Simulation summary

compound; space group; system; functional; remark; result
reaction Ti(CH3CH(CH3)O)4* + H* → Ti(CH3CH(CH3)O)3* + CH3CH(CH3)OH* on Al-terminated Al3Ti(110); -; -; harmonic transition-state theory on rev-vdW-DF2; "this method missed its lab check on barriers; the saddle is only one stage's, and another may be higher; DFT didn't follow the whole path"; "log10 of the forward rate constant in s⁻¹ at 200 °C, per site at unit coverages -6.3; log10 of the forward rate constant in s⁻¹ at 300 °C, per site at unit coverages -2.7; log10 of the forward rate constant in s⁻¹ at 400 °C, per site at unit coverages -0.2; log10 of the reverse reaction rate per site in s⁻¹ at unit coverages and 300 °C 3.8"
single-layer WSe₂ with an amorphous Al₂O₃ overlayer; -; "O atom (bonded to 1 H at 0.97 Å and 2 Al at 1.84 to 1.96 Å; 1.3 Å into the amorphous Al2O3 from the interface) in a stack"; r2SCAN ΔSCF on HSE06+D3(BJ) geometries; "atoms' shifts narrowly missed their lab check; one small model of the interface"; O 1s XPS peak shift towards higher binding energy from the average position inside the amorphous Al₂O₃ 1.41 eV
t-ZrO₂:Yb (P42/nmc) with 6.25% Yb on the cation sublattice and 1.56% charge-compensating V_O on the O sublattice; -; zero pressure, one Zr₃₀Yb₂O₆₃ SQS; LDA; the same calculation in r2SCAN+rVV10 missed its lab check; "mean static k value at fixed strain 35.8; smallest principal component of the clamped static dielectric tensor 22.9; intermediate principal value of the clamped static dielectric tensor 41.2; maximum principal value of the clamped static dielectric tensor (constant strain) 43.2"
reaction Ru(CH3C(O)CHC(CH2)O)(acac)(CO)2* → Ru(acac)(CO)2* + CH3C(O)CHC(CH2)O* on Ru(10-11); -; acac: acetylacetonate; harmonic transition-state theory on optB88-vdW//rev-vdW-DF2; "the same calculation in rev-vdW-DF2 missed its lab check on barriers; close to its periodic image, so may depend on the cell's size"; "log10 k_fwd (s⁻¹) at 200 °C 6.2; log10 k_fwd (s⁻¹) at 300 °C 7.1; log10 k_fwd (s⁻¹) at 400 °C 7.8; log10 of the reverse reaction rate per site in s⁻¹ at unit coverages and 300 °C -0.5"
bare (101) surface of anatase TiO₂; -; "Cl atom (in Cl3MoO; bonded to Mo, and to Ti of the surface) of reacted MoOCl4 (split into Cl3MoO (on O and Ti) and Cl (on Ti)), surface concentration Γ = 0.86 nm⁻²"; HSE06 ΔSCF on r2SCAN+rVV10 geometries; "not checked against measurements; other products may be lower"; ΔEB(Cl 2p3/2) relative to Mo-bonded Cl in MoOCl₄ gas -1.76 eV
TiN(111), with a full layer of O in the places of the next N, and H on one O in three; -; "reaction C5H13O2Si* + H* → C3H8 + C2H6O2Si* at a full inhibitor layer of trimethoxy(propyl)silane (bound by Si(nPr)(OMe)3 + H* → SiC5H13O2* + CH4O; 1.8 per nm²), 1.62 nm² cell"; transition-state theory on rev-vdW-DF2//r2SCAN+rVV10; "r2SCAN+rVV10 missed its lab check on layers' densities and losses; a higher saddle may lie on the way"; "log10(net TOF / s⁻¹) at 150 °C, without competing reactions -7.7; log10(net TOF / s⁻¹) at 250 °C, without competing reactions -3.7; log10(net TOF / s⁻¹) at 350 °C, without competing reactions -0.9; log10(net TOF / s⁻¹) at 450 °C, without competing reactions 1.0"
monoclinic HfO₂; P2₁/c; interstitial Fe atom, charge +3, spin 3/2, about Ci symmetry, nucleus: Fe with 4 O at 1.81 to 1.85 Å and 2 Hf at 2.58 to 2.59 Å, part of the defect and with the most spin; DD-PBE0 on HSE06 geometries; "transition-metal guests' couplings missed their lab check; the orbital term is left out, and may be large"; "⁵⁷Fe Fermi contact coupling 1.56 MHz; anisotropic ⁵⁷Fe hyperfine coupling constant b (A∥ = a + 2b) -5.55 MHz"
the gas-phase ion-pair formation e⁻ + BCl2(AsH3) → BCl(AsH3)⁺ + Cl⁻ + e⁻; -; -; r2SCAN-D4//ωB97X-D3(BJ); not checked against measurements; 0 K thermochemical limit for the reaction 7.66 eV
gas-phase bond fission of AsOI yielding AsI + O; -; -; PBE0-D3(BJ)//ωB97X-D3(BJ); not checked against measurements; bond dissociation energy D_0 4.80 eV
bare W(110); -; full inhibitor layer of methoxytrimethylsilane (bound by SiMe3(OMe) → SiC4H11O* + ½ H2), 1.48 nm² cell, 2.7 molecules per nm²; r2SCAN+rVV10; "this method missed its lab check on layers' densities and losses; a molecule has in effect broken"; "mean reaction energy per molecule -1.23 eV; ΔE for re-adding the most weakly bound molecule to the layer -0.99 eV"
hexagonal PbTa₃S₆; P6₃/mcm; geometry optimized at the r²SCAN level; r2SCAN + Boltzmann transport with a constant mean free path; "this method missed its lab check; so anisotropic that a polycrystal's value can lie far from the mean"; "apparent carrier concentration from the magnitude of the mean Hall coefficient at 295 K 0.555 ×10²² cm⁻³; Hall mobility μH at 295 K per nanometer of mean free path 2.92 cm²/Vs"
amorphous In-Ga-Zn oxide (In:Ga:Zn = 2:1:1); -; "O atom (bonded to 1 In, 1 Ga and 1 Zn; 3.21 Å from the defect) at interstitial H (charge +1; as a hydroxyl; nearest metals Zn at 2.4 Å, Ga at 2.5 Å, In at 2.7 Å, Zn at 2.8 Å and Ga at 3.1 Å)"; LAK on r2SCAN geometries; "such values missed their lab check; a learned potential made the glass"; ¹⁷O NMR quadrupolar coupling parameter C_Q 4.96 MHz
oxygen vacancy (V_O) in amorphous indium zinc oxide with In:Zn = 1:2; -; -; DD-PBE0; "a learned potential made the glass; not checked against measurements; some of its traps are shallow in r2SCAN, and may ionise in a larger cell"; standard deviation over samples of the +2/0 transition level, between each charge's most stable site 0.14 eV
B3-type GaN with cation-site occupancies of 8.33% Zn and 8.33% Zr; -; zero pressure, one Ga₄₀Zn₄Zr₄N₄₈ SQS; r2SCAN+rVV10; -; "mean Bader net atomic charge on gallium 1.65 e; mean Bader net atomic charge on zirconium 2.28 e; mean Bader net atomic charge on zinc 1.09 e; mean Bader net atomic charge on nitrogen -1.65 e"
O-O dimer formed by self-trapped holes (peroxide, defect charge +2) in an amorphous oxide with cation ratio In:Ga:Zn = 1:4:1; -; on atoms within a few Å of an O site at the VBM, initially bonded to Ga (1.83 Å), Ga (1.84 Å) and Zn (1.96 Å), EF at the CBM, relative to the defect-free film; HSE06; "a learned potential made the glass; not checked against measurements, and a related check on crystals missed; one site in one model"; energy required to form the defect in charge state +2 3.78 eV
Cl occupying the oxygen site in underdense a-InGaZnO₄ (ρ = 5.24 g cm⁻³); -; at the oxygen site bound to gallium at 1.86 and 1.90 Å and to zinc at 2.03 and 2.27 Å prior to defect formation; r²SCAN; "a learned potential made the glass; not checked against measurements; one site in one model"; "O vacancy filling energy relative to ½Cl₂ (q = 0 empty, q = +1 filled, EF at the CBM, negative if exothermic) -2.41 eV; O vacancy filling energy relative to ½Cl₂ (q = +2 empty, q = +1 filled, EF at the CBM, negative if exothermic) -1.73 eV"
the gas-phase dissociative electron attachment e⁻ + SO2F2 → SO2F + F⁻; -; -; ωB97M-V//ωB97X-D3(BJ); not checked against measurements; 0 K thermochemical limit for the reaction 1.18 eV
abstraction GaF₃(g) + H(g) → GaF₂(g) + HF(g); -; -; transition-state theory with Eckart tunneling on ωB97M-V//ωB97X-D3(BJ); -; "common logarithm of the limiting high-pressure reaction probability per collision at 100 °C -5.3; common logarithm of the limiting high-pressure reaction probability per collision at 200 °C -4.6; common logarithm of the limiting high-pressure reaction probability per collision at 300 °C -4.1; common logarithm of the limiting high-pressure reaction probability per collision at 400 °C -3.7"
Nb at the bcc Mo Σ3(110) twist grain boundary; -; 1 solute atom per 0.84 nm²; r²SCAN; this method missed its lab check; lowest segregation energy, referenced to a substitutional site in bulk Mo (negative values favour segregation) 0.05 eV
bulk ZnO (P63mc) in which titanium occupies 2.78% of the zinc positions (impurity density 1.2×10²¹ cm⁻³); -; periodic dopants in charge state q = 0, undoped lattice parameters from r2SCAN, w/o SOC; r²SCAN; not checked against measurements; εF − εc for the undoped host with a jellium background at matched electron concentration 1.691 eV
amorphous In-Ga-Zn oxide (In:Ga:Zn = 2:3:1); -; "O atom (bonded to 2 In and 2 Ga; 2.74 Å from the defect) at interstitial H (charge +1; as a hydroxyl; nearest metals Ga at 2.4 Å, In at 2.6 Å, In at 2.9 Å, Zn at 3.0 Å and Ga at 3.1 Å)"; HSE06 on r2SCAN geometries; "such values missed their lab check; a learned potential made the glass; includes a lasting rearrangement of the glass"; ¹⁷O NMR quadrupolar coupling parameter C_Q 2.55 MHz
a free-standing (-201) film of 6 cation layers cut from β (C2/m) Ga2O3; -; indexed on a 12.2 × 3.0 × 5.8 Å cell, 2×1 cell, with 1 H2O taken up on each face per 45 Å² cell; r2SCAN on r2SCAN+rVV10 geometries; not checked against measurements; energy relative to the bulk β (C2/m) phase and free H2O at 0 K 122.1 meV per cation
amorphous mixed oxide of indium, gallium and zinc in the atomic proportions 4:2:3; -; "O atom (neighbours Ga at 1.84 Å (which has 3 O), Zn at 1.90 Å (4 O), In at 2.14 Å (5 O); 2.23 Å from the defect) at an O vacancy holding two H (charge 0; as two H on metals; the missing O was bonded to 2 In and 2 Ga; nearest metals Ga at 1.7 Å, Ga at 2.2 Å, In at 2.4 Å, In at 2.4 Å and Zn at 3.6 Å)"; HSE06 on r2SCAN geometries; "such values missed their lab check; a learned potential made the glass"; "¹⁷O NMR quadrupolar coupling parameter C_Q 5.65 MHz; quadrupole asymmetry parameter η 0.14"
the gas-phase dissociation CHFBrI → CFBrI + H; -; -; ωB97M-V//ωB97X-D3(BJ); not checked against measurements; bond dissociation energy D_0 4.06 eV